bare β-Ga2O3(010), surface Ga atom (bonded to 3 O, and to Cl of the adsorbate; level with the adsorbate-free surface's top heavy atom; one of 3 alike) beside reacted SiH2Cl2 (split into SiH2 (on O) and 2 × Cl (on Ga)), coverage 0.73 per nm²
functional: r2SCAN ΔSCF on r2SCAN+rVV10 geometries
remark: its lab check passed, but had no case like this; the surface is metastable, as it has a lower form; its calibration, in a metal, may not carry over; other products may be lower
Ga 2p3/2 core-level binding energy (CLBE, from the surface's pre-adsorption vacuum level, aligned to one measured peak): 1123.78 eV